Calculated properties

Crystal, Case, Theory, Remark, Ga 1s BE shift (initial state only) vs. mean Ga BE of the defect-free film [eV], Defect-induced initial-state shift in the Ga 1s binding energy of the same atom [eV]
reduced-density amorphous InGaZnO4 (ρ = 5.53 g cm⁻³), "Ga atom (with a share of the trapped electrons; neighbours O at 1.85, 1.86 and 1.88 Å; nearest metal In at 2.69 Å; 1.16 Å from the defect) at an O vacancy (charge 0; the missing O was bonded to 2 In and 1 Ga; nearest metals Ga at 1.2 Å, In at 1.8 Å, In at 2.6 Å, Ga at 3.3 Å and Zn at 3.6 Å)", DFT-r2SCAN, not checked against measurements; a learned potential made the glass; with the core hole its sign may differ, -0.24, 0.23